| crystal | space group | system | method | remark | result | measured |
|---|---|---|---|---|---|---|
| extra F atom on the Se side of free-standing Janus monolayer MoSSe in the 2H phase | - | - | DFT-HSE06 | such values missed their lab check | charge-state transition level (+/0) referenced to the VBM 0.34 eV; charge-state transition level (+/0) under the CBM 1.76 eV; position of the +1/0 defect transition level relative to E_vac -5.72 eV; charge-state transition level (0/-) referenced to the VBM 0.86 eV; charge-state transition level (0/-) under the CBM 1.24 eV; position of the 0/-1 defect transition level relative to E_vac -5.20 eV | - |
| ordered Hf0.5Zr0.5O2 | P-1 | P_O, chemically ordered alloy, 2i lattice site, neighbour shell of 1 Hf, 2 Zr and 1 O with mean radius 2.20 Å | DD-RSH-CAM | an unsure finite-size correction; this method missed its lab check | charge-state transition level (5+/3+) referenced to the VBM 3.31 eV; charge-state transition level (5+/3+) under the CBM 3.21 eV | - |
| an adatom of Mo on free-standing monolayer 2H-MoS2 | - | - | r²SCAN+rVV10 with spin–orbit coupling | the same atoms are lower as another defect; such values missed their lab check | charge-state transition level (+/0) referenced to the VBM 1.08 eV; charge-state transition level (+/0) under the CBM 0.65 eV; position of the +1/0 defect transition level relative to E_vac -5.04 eV; charge-state transition level (0/-) referenced to the VBM 1.86 eV; charge-state transition level (0/-) under the CBM -0.13 eV; position of the 0/-1 defect transition level relative to E_vac -4.26 eV | - |
| zinc-blende GaP | - | Mn_Ga, most stable configuration of each charge state | DFT-HSE06 | not checked against measurements | charge-state transition level (0/-) referenced to the VBM 0.23 eV; pressure coefficient of ε(0/-1) − EV 8 meV/GPa; pressure dependence of the (0/-1) level depth below EC, d(EC − ET)/dP -28 meV/GPa | GaP (F-43m): defect level above the valence band = 400 meV (for Mn, acceptor, Ga site) |
| Sn on Si's site in free-standing monolayer MoSi2N4 | - | - | rev-vdW-DF2 | such values missed their lab check | charge-state transition level (0/-) referenced to the VBM 0.36 eV; charge-state transition level (0/-) under the CBM 1.40 eV; position of the 0/-1 defect transition level relative to E_vac -5.22 eV | - |
| HfO2 | Pca21 | Ru on Hf's site | r²SCAN with HSE06 band edges | less sure for a partly filled d or f shell; the host's gap may be too narrow | charge-state transition level (2+/+) referenced to the VBM 0.88 eV; charge-state transition level (2+/+) under the CBM 5.21 eV; charge-state transition level (+/0) referenced to the VBM 2.11 eV; charge-state transition level (+/0) under the CBM 3.98 eV; charge-state transition level (0/-) referenced to the VBM 2.80 eV; charge-state transition level (0/-) under the CBM 3.28 eV | - |
| Si2ON2 | Cmc21 | Pd on Si's site | r²SCAN with HSE06 band edges | less sure for a partly filled d or f shell; an unsure finite-size correction; the host's gap may be too narrow | charge-state transition level (2-/3-) referenced to the VBM 4.93 eV; charge-state transition level (2-/3-) under the CBM 1.68 eV; charge-state transition level (3-/4-) referenced to the VBM 5.60 eV; charge-state transition level (3-/4-) under the CBM 1.01 eV | - |
| 3C-SiC | - | Si_i, most stable configuration of each charge state | DFT-HSE06 | the spin is unsure; not checked against measurements | charge-state transition level (3+/2+) referenced to the VBM 1.84 eV; pressure coefficient of ε(+3/+2) − EV -3 meV/GPa; pressure dependence of the (+3/+2) level depth below EC, d(EC − ET)/dP 1 meV/GPa | - |